bare amorphous Al<sub>2</sub>O<sub>3</sub>, one impact of a neutral 50 eV Ar atom, θ = 0° from the surface normal, impact parameter b = 0.79 Å (O, depth 0.6 Å) and 0.88 Å (Al, depth 1.2 Å), T<sub>slab</sub> = 0 K, depth = 0 at the topmost host atom, negative above; r2SCAN molecular dynamics (remark: one trajectory, not a mean; a learned potential made the glass); projectile KE after 31.6 fs: 2.61 eV; projectile KE after 52.6 fs: 1.22 eV; projectile KE after 79.8 fs: 1.53 eV; projectile KE after 101.3 fs: 2.02 eV; projectile KE after 139.3 fs: 2.20 eV; projectile KE after 157.9 fs: 2.19 eV